Computed values

Task: estimate the PET-MAD-S 1.6+D3(BJ) (machine-learned potential) result for a Cl-for-Te substitution (next to 4 Cd) in cadmium mercury telluride Cd3Hg2Te5 [Cm] (1 in 15).
Answer: substitution energy E_sub -0.57 eV

Task: estimate the LDA result for the hafnium niobium telluride HfNb2Te6 [C2/m].
Answer: electronic density of states near the Fermi level (within about 0.2 eV) 0.541 states/eV per atom

Q: What does HSEsol give for the Co-Pd-Ni compound Co2Pd2Ni [I4mm]?
A: The electronic density of states near the Fermi level (within about 0.2 eV) is 0.357 states/eV per atom, the spin polarization near E_F is -29.46 % and the max. atomic spin moment m_s is 2.268 μB.

Q: What does r2SCAN give for the calcium tantalum oxide CaTa2O6 [C2/m]?
A: The calculated largest energy gap near the Fermi level is 4.755 eV and the calculated ε(lowest unoccupied) − ε(highest occupied) is 4.755 eV.
In experiments on CaTa2O6 (phase not stated), the band gap is 4.0 eV.

Q: What does r2SCAN give for the magnesium nickel oxide Mg3Ni2O6 [I4/mmm]?
A: The lattice parameter a is 3.553 Å, the unit-cell edge length c is 17.76 Å, the ρ is 4.241 g cm⁻³, the average nearest-neighbour interatomic distance is 1.889 Å and the nearest-neighbor distance averaged over Mg atoms is 2.032 Å.

Q: What does MS1 give for HfZr2Ru9C3 [P-3m1]?
A: The electronic density of states near the Fermi level (within about 0.4 eV) is 0.302 states/eV per atom.

Task: estimate the r2SCAN result for the (110) face of Ta-Cr compound Ta3Cr [P4/mmm] (4.5 Å film).
Answer: work function 4.59 eV

Task: estimate the PBEsol result for the Co-Al compound CoAl5 [P-3m1].
Answer: V/N 14.7 Å³/atom

Q: What does r2SCAN give for Heusler ErPd2In?
A: The calculated electronic band gap is 0.00 eV.

Task: estimate the r²SCAN+SOC result for a neutral Pt vacancy (site 2 of 3) in Pt5Sn [Cmmm] (36-atom cell).
Answer: electronic density of states near the Fermi level (within about 0.4 eV) 0.705 states/eV per atom

Q: What does r2SCAN give for a neutral Ge vacancy (site 3 of 4) in SnGe5Si2 [Amm2] (32-atom cell, from the pure elements) (remark: doubtful: a label or description may not fit the structure that was computed)?
A: The defect formation energy is 1.53 eV.

Q: What does PBEsol give for the (110) surface of Ti3Ru2Pt [P4/mmm] (4.4 Å film)?
A: The work function is 4.34 eV.

Q: What does LDA give for Sn substituting for Al (site 3 of 3) in In3Al3PAs5 [R3] (1 in 6) (remark: doubtful)?
A: The total spin moment m_s of the cell is 0.001 μB and the max. atomic spin moment m_s is 0.000 μB.

Q: What does HSE06 give for a Ge-for-Sb substitution in Cs2Ba3Cu2Sb2S10 [P-1] (1 in 4)?
A: The calculated largest energy gap near the Fermi level is 1.724 eV, the calculated ε(lowest unoccupied) − ε(highest occupied) is 0.473 eV, the total spin moment m_s of the cell is 1 μB and the max. atomic spin moment m_s is 0.171 μB.

Q: What does PBEsol give for the yttrium zirconium bismuth antimonide Y4Zr4BiSb3 [Amm2]?
A: The ΔE_f is -0.83 eV per atom.

Q: What does PET-OMat-S (machine-learned potential) give for the Y-Lu-Ru-Ni compound Y5LuRu4Ni2 [I4/mmm]?
A: The ΔE_f is -0.36 eV per atom.